Computed values

Q: What does r²SCAN+rVV10 give for AlN:Mg,O (rock salt, Mg cation fraction 2.08%, O anion fraction 2.08%) (stress-free, one quasi-random Al47MgN47O cell) (remark: this method missed its lab check)?
A: The energy relative to the wurtzite phase is 288.7 meV per formula unit.

Task: estimate the HSE06 on r²SCAN+rVV10 geometries result for the WSe2 (bottom)/H-MoSTe (top) bilayer with AbA BaB stacking and Te-Mo-S planes in ascending order (sites lettered from the bottom, anions in capitals, strained to a common lattice) (remark: not checked against measurements).
Answer: valence band maximum relative to the vacuum above (at Γ) -6.370 eV, share of the valence band maximum on layer 1 from the bottom 2 %, share of the valence band maximum on layer 2 from the bottom 98 %, conduction band minimum relative to the vacuum above (at K) -5.127 eV, share of the conduction band minimum on layer 1 from the bottom 100 % and share of the conduction band minimum on layer 2 from the bottom 0.00 %

Q: What does r²SCAN+rVV10//rev-vdW-DF2 give for solid Ti(C13H15)(C7H7) (C13H15 has SMILES CC(C)(C)[c-]1ccc2ccccc21, C7H7 has SMILES C1=CC=C[CH-]C=C1) (molecular crystal, space group P21/c, 4 formula units per primitive cell, hypothetical packing copied from the Zr analogue) (remark: the same calculation in rev-vdW-DF2 missed its lab check on differences between like compounds)?
A: The static sublimation energy (no vibrations) is 135.0 kJ/mol and the sublimation enthalpy at 298 K (estimated as the static energy minus 2RT) is 130.0 kJ/mol.

Task: estimate the transition-state theory on r²SCAN+rVV10 result for the reaction Mo(NtBu)2(NMe2)2 → Mo(NtBu)2(NMe2)* + NMe2* (Mo(NtBu)2(NMe2)2 = bis(tert-butylimido)bis(dimethylamido)molybdenum) at a full inhibitor layer of trimethoxy(propyl)silane (bound by Si(nPr)(OMe)3 → SiC5H13O2* + CH3O*; 1.7 per nm²) on clean TiN(100) (1.78 nm² cell, gas at 10 Pa) (remark: not checked against measurements; a product has no bond to the surface, and might desorb; its electronic state is in doubt; the product can fall back, so it assumes a further step that takes 1 s; with estimated vibrations).
Answer: log10 of the net rate per site in s⁻¹, ignoring competing reactions (150 °C) -23.6, log10 of the net rate per site in s⁻¹, ignoring competing reactions (250 °C) -21.1 and log10 of the net rate per site in s⁻¹, ignoring competing reactions (350 °C) -20.6

Q: What does DFT-r2SCAN give for the hcp Ru(0001) / 7.3 O atoms per nm² / CsCl-type NiAl(110) junction (listed from the bottom up, matched at 13:7 surface cells, strained by up to 1.1%, close-packed rows parallel) (remark: an idealized interface; a lower structure may exist)?
A: The net Bader charge per area of the O is -12.6 e/nm².

Task: estimate the ωB97X-D3(BJ) result for the gas-phase reaction WCl5 + cyclo[CH2SiH2CH2SiH2] → W(CH2SiH2CH2SiH2Cl)Cl4 (second reactant: a molecular model of a carbosilane ring of two Si; surface modeled: a low-k organosilicate).
Answer: reaction entropy at 298 K and 1 bar -155.5 J/(mol K) and zero-point contribution to the reaction enthalpy 7.7 kJ/mol

Task: estimate the r²SCAN ΔSCF on r²SCAN+rVV10 geometries result for an O atom (in C5MoO5; bonded to C; 5.4 Å above the adsorbate-free surface's top heavy atom) of the adsorbed product of the step Mo(CO)6 → Mo(CO)5* + CO on NH2- and NH-covered beta-phase Si3N4(0001) (6.0 and 6.0 per nm², respectively) (coverage 0.67 per nm²) (remark: not checked against measurements; the product may have lower forms).
Answer: core-level O 1s binding-energy shift (relative to O bonded to C in gaseous hexacarbonylmolybdenum) -3.14 eV, initial-state part of the O 1s shift (relative to O bonded to C in gaseous hexacarbonylmolybdenum) -2.31 eV and final-state (screening) part of the O 1s shift (relative to O bonded to C in gaseous hexacarbonylmolybdenum) -0.83 eV

Task: estimate the ωB97M-V without VV10//ωB97X-D3(BJ) result for gaseous IrMe (name: methyliridium) (remark: not checked against measurements).
Answer: mean static electronic polarizability 8.91 Å³

Q: What does DFT-r2SCAN give for an O vacancy near the interface of monoclinic-phase HfO2(001) on an amorphous SiO2 layer (2.0 Å into the amorphous SiO2 from interface 1, at a site bonded to 2 Si) (remark: one site in one model; shallow levels aren't counted; a nearby site is lower; a lower state of another sort isn't counted)?
A: The stable charge with the Fermi level at the VBM of monoclinic HfO2 is 2 e and the stable charge with the Fermi level at the CBM of monoclinic HfO2 is 0.00 e.

Q: What does DFT (LDA) give for Zn/Zr co-substituted wurtzite AlN with cation-site fractions of 25% Zn and 25% Zr (stress-free, one quasi-random Al24Zn12Zr12N48 cell)?
A: The longitudinal sound speed along c at open circuit is 7.34 km/s.

Q: What does PBEsol ΔSCF on HSE06 geometries give for an N atom (bonded to 3 Si at 1.76 to 1.82 Å; 3.3 Å from the defect's centre; 1.5 Å into the amorphous Si3N4 from the interface at the N face (000-1) of Al0.25Ga0.75N) at an N vacancy (charge +1; 1.4 Å into the amorphous Si3N4 from the interface at the N face (000-1) of Al0.25Ga0.75N) in a stack of slab of Al0.25Ga0.75N with Si3N4-covered polar faces (remark: atoms' shifts narrowly missed their lab check; one small model of the interface; atoms move off their sites)?
A: The core-level N 1s binding-energy shift (relative to the same atom without the defect) is 0.12 eV, the initial-state part of the N 1s shift (relative to the same atom without the defect) is 0.12 eV and the final-state (screening) part of the N 1s shift (relative to the same atom without the defect) is 0.00 eV.

Q: What does DD-PBE0 on HSE06 geometries give for Cr on Ga's site in β-Ga2O3 (space group C2/m) (charge +2, spin 1/2, on the Ga site with 4 O at a mean 1.84 Å, about Cs symmetry, nucleus: O with 1 Cr at 1.69 Å and 1 Ga at 2.14 Å, 1.69 Å from the atom with the most spin)?
A: The isotropic ¹⁷O hyperfine coupling a is 1.75 MHz, the axial ¹⁷O hyperfine coupling b (A∥ = a + 2b) is -8.87 MHz and the net spin on the atom (in its Voronoi cell) is -0.015 electrons.

Q: What does HSE06 on r²SCAN geometries give for a Ga atom (neighbours O at 1.82, 1.85 and 1.88 Å; H at 1.69 Å; nearest metal In at 2.98 Å; 1.69 Å from the defect) at an O vacancy holding one H (charge -1; as H on metal; the missing O was bonded to 1 In and 2 Ga; nearest metals Ga at 1.8 Å, In at 2.1 Å, Ga at 2.7 Å, In at 3.2 Å and Zn at 3.3 Å) in amorphous 2:1:1 indium-gallium-zinc oxide (remark: such values missed their lab check; a learned potential made the glass; it may ionize in a larger cell; metals trap two of the electrons, and in HSE06 such forms are almost never as stable as charge +1; includes a lasting rearrangement of the glass)?
A: The quadrupole coupling C_Q of ⁷¹Ga is 20.6 MHz and the field-gradient asymmetry η is 0.69.

Task: estimate the RPBE ΔSCF on r²SCAN+rVV10 geometries result for a C atom (bonded to 3 C) of intact adsorbed Ru(EtCp)2 on clean W(110) surface (coverage 0.88 per nm²) (remark: its lab check passed, but had no case like this; partly dissociated, with a bond stretched by over 18%).
Answer: core-level C 1s binding energy (from the Fermi level, calibrated to one measured line) 283.85 eV

Q: What does transition-state theory on r²SCAN+rVV10 give for benzenethiol adsorbed on a-HfO2 (6.7 OH/nm²) (1.19 nm² cell) (remark: not checked against measurements; one patch of a glass that a learned potential made)?
A: The Arrhenius activation energy of molecular desorption (250 °C) is 0.94 eV, the log10 of the prefactor of molecular desorption in s⁻¹ (250 °C) is 17.6, the log10 of the rate constant of molecular desorption in s⁻¹ (150 °C) is 6.3, the log10 of the rate constant of molecular desorption in s⁻¹ (250 °C) is 8.5, the log10 of the rate constant of molecular desorption in s⁻¹ (350 °C) is 9.9 and the log10 of the rate constant of molecular desorption in s⁻¹ (450 °C) is 11.0.

Task: estimate the RPBE on rescaled r²SCAN geometries result for an unsupported 1.84-nm-thick nanosheet with (110) faces, made of tetragonal copper dialuminide (CuAl2) (space group I4/mcm, no. 140) (17 atomic layers, both faces Al-terminated and cut 1.35 Å above the next Al layer, with 4.9 O atoms/nm² adsorbed in an ordered layer on the top face) (remark: this method missed its lab check on elements' work functions).
Answer: work function (mean of the top and bottom faces) 4.21 eV

Task: estimate the DFT-r2SCAN result for an O atom (bonded to 1 In, 1 Ga and 2 Zn; to 1 In, 1 Ga and 1 Zn without the defect; 3.92 Å from the defect) at an O vacancy (charge 0; the missing O was bonded to 4 In; nearest metals In at 1.7 Å, In at 1.9 Å, In at 2.1 Å, In at 2.6 Å and Zn at 3.2 Å) in amorphous In-Ga-Zn oxide (In:Ga:Zn = 5:1:3) (remark: such values missed their lab check; a learned potential made the glass; it may ionize in a larger cell; the sign means little, as η is near 1).
Answer: quadrupole coupling C_Q of ¹⁷O -3.34 MHz and field-gradient asymmetry η 0.91

Task: estimate the scalar-relativistic LDA result for an isolated neutral Ba–La atom pair (lowest electronic state found, head-on collision, by centre-of-mass energy) (remark: not checked against measurements).
Answer: distance of closest approach (at 1 eV) 2.289 Å, distance of closest approach (at 3 eV) 2.165 Å, distance of closest approach (at 10 eV) 1.938 Å, distance of closest approach (at 30 eV) 1.672 Å, distance of closest approach (at 100 eV) 1.341 Å and distance of closest approach (at 300 eV) 1.026 Å

Q: What does CCSD(T)//ωB97X-D3(BJ) give for gaseous H2O2 (name: hydrogen peroxide) (remark: not checked against measurements)?
A: The adiabatic electron affinity (the anion is rearranged) is 1.15 eV and the anion vertical detachment energy (the anion is rearranged) is 3.03 eV.

Q: What does DFT-r2SCAN give for an O atom (neighbours Ga at 1.78 Å (which has 4 O), Zn at 2.02 Å (4 O), In at 2.18 Å (5 O); 2.22 Å from the defect) at an O vacancy (charge +2; the missing O was bonded to 2 In and 1 Ga; nearest metals In at 2.5 Å, In at 2.6 Å, Ga at 2.6 Å, Ga at 3.2 Å and Zn at 3.2 Å) in a-InGaZnO4 (cooling rate 3 K/ps) (remark: not checked against measurements; a learned potential made the glass; without the cell's charged background, about 0.2 eV higher per unit of positive charge; with the core hole its sign may differ)?
A: The initial-state O 1s binding-energy shift (relative to its element's mean in the defect-free film) is -0.37 eV and the initial-state O 1s binding-energy shift (relative to the same atom without the defect) is -0.66 eV.

Q: What does ωB97X-D3(BJ) give for the gas-phase reaction Al(CH3CH(CH3)O)(CH3)2 + cyclo[CH2SiH2CH2SiH2] → Al(CH2SiH2CH2SiH2CH3)(CH3CH(CH3)O)(CH3) (second reactant: a molecular model of a carbosilane ring of two Si; surface modeled: a low-k organosilicate) (remark: the new group bends back onto the metal, which a surface may not allow)?
A: The Al-C distance (broken bond, in the product) is 3.89 Å, the Al-C Mayer bond order (broken bond, in the product) is 0.00, the Al-C distance (new bond in the product) is 1.95 Å, the Al-C Mayer bond order (new bond in the product) is 0.99, the Si-C distance (new bond in the product) is 1.86 Å and the Si-C Mayer bond order (new bond in the product) is 1.16.

Q: What does DFT-r2SCAN give for the Σ31 (7-32)[11-2] symmetric tilt grain boundary in bcc Nb?
A: The radius of the largest interstitial hole, to the nearest nucleus is 2.16 Å.

Task: estimate the DFT-PBEsol result for the band of the bend of OH bonded to Si (mixed with the motion of the slab's own bonds; Si-O stretch of OH bonded to Si; one mode per cell) at the reacting site after the step O-H* + SiH2I2 → O-SiH2I* + HI on amorphous SiO2 with a surface OH density of 4.1 nm⁻² (1.5 nm² cell) (remark: not checked against measurements; one small patch, and a learned potential made the glass; the product may have lower forms).
Answer: infrared intensity (per cell, field normal to the surface) 0.5 km/mol

Q: What does LC-ωPBE-D3(BJ)/SMD//B3LYP-D4 give for acidic Al–N hydrolysis (cluster: Al(OH)2(H2O)-NHAl(OH)2(H2O), model for: AlN, etchant: aq. H3O⁺) (3 further explicit waters, etchant at 1 mol/L, hydrolysis) (remark: this method missed its lab check; the change with temperature is unreliable; the metal has fewer neighbors than in many solids, so may react far more easily than its film; the metal may hold too few waters; ωB97M-V's barriers on metals are below measured ones; forms with a further bridge, which can be much lower, were left out)?
A: The log10 of the Eyring rate per bond in s⁻¹ (80 °C, 1 mol/L of etchant) is 3.4 and the log10 of the Eyring rate per bond in s⁻¹ (160 °C, 1 mol/L of etchant) is 4.5.

Task: estimate the detailed balance with unit sticking on r²SCAN+rVV10//rev-vdW-DF2 result for CH3CHCH2 on Al-terminated RuAl(100) (remark: the same calculation in rev-vdW-DF2 missed its lab check on binding energies).
Answer: log10 of the desorption rate constant in s⁻¹ (200 °C) 9.8, log10 of the desorption rate constant in s⁻¹ (300 °C) 11.1 and log10 of the desorption rate constant in s⁻¹ (400 °C) 11.9

Task: estimate the HISS result for interstitial hydrogen in amorphous indium gallium zinc oxide (In:Ga:Zn = 1:3:2) (mean over sites) (remark: a learned potential made the glass; not checked against measurements; some of its traps are shallow in r2SCAN, and may ionise in a larger cell).
Answer: energy as a hydroxyl beside two trapped electrons less that as a hydride (charge -1) -0.24 eV

Q: What does one-shot HSE06 on r²SCAN+rVV10 orbitals and geometries give for a free-standing (111) slab of cubic (Fm-3m) ZrO2 with 5 cation layers (at -1.5% biaxial strain, bare, held to its symmetry) (remark: not checked against measurements; keeps its phase only while its symmetry is held; the k-mesh can miss a band edge)?
A: The ionisation energy (mean of both faces) is 8.08 eV, the electron affinity (mean of both faces) is 2.78 eV and the calculated band gap (counting any surface states) is 5.3 eV.

Q: What does PBE0-D3(BJ)//ωB97X-D3(BJ) give for the gas-phase ion-pair dissociation e⁻ + HfCl(NH3) → Hf(NH3)⁺ + Cl⁻ + e⁻ (remark: not checked against measurements)?
A: The thermochemical threshold energy at 0 K is 7.31 eV.

Q: What does ωB97M-V//ωB97X-D3(BJ) give for the gas-phase dissociation nPrNH2⁺ → NH2CH2CH2⁺ (rearranged) + CH3 (parent molecule: propylamine) (remark: not checked against measurements)?
A: The dissociation energy at 0 K is 0.34 eV.

Q: What does PBEsol + Boltzmann transport with a constant mean free path give for ThCr2Si2-type BaRu2As2 (space group I4/mmm) (r2SCAN structure) (remark: the same calculation in r2SCAN missed its lab check)?
A: The ordinary weak-field Hall coefficient at 295 K (negative if electron-like) (field along a) is 6.36 ×10⁻¹⁰ m³/C, the ordinary weak-field Hall coefficient at 295 K (negative if electron-like) (field along c) is -5.41 ×10⁻¹⁰ m³/C and the ordinary weak-field Hall coefficient at 295 K (negative if electron-like) (averaged over directions) is 2.44 ×10⁻¹⁰ m³/C.

Task: estimate the PW6B95-D3(BJ)//ωB97X-D3(BJ) result for the gas-phase reaction Ru(C2H5)Cp(CO)2 + B(OH)(OSiH3)2 → Ru(OB(OSiH3)2)Cp(CO)2 + C2H6 (second reactant: a molecular model of boron's hydroxyl; surface modeled: silica) (remark: not checked against measurements).
Answer: transition-state enthalpy at 298 K (relative to the separated reactants, singlet path, step 2 of 2) 139.6 kJ/mol

Q: What does DFT-PBEsol give for the band of the rock of CH3 bonded to N (the highest in wavenumber of 3 such; one mode per cell) at the reacting site after the step Ge-H* + SiMe3(NMe2) → Ge-NMe2* + SiHMe3 on H-saturated Ge(100)-2×1 (two H per dimer, one on each Ge) (1.3 nm² cell) (remark: not checked against measurements; the product may have lower forms; rough, from few k-points)?
A: The infrared intensity (per cell, summed over both in-plane directions) is 4.4 km/mol.